DFT results

zinc(II) oxide / HSE06@PBE / calculated E_gap 2.6 eV; vs experiment: band gap = 3.3 eV (298 K)
ThPt2Si2 (thorium platinum silicide) (No. 129) / r2SCAN+SOC / calculated E_gap 0.0 eV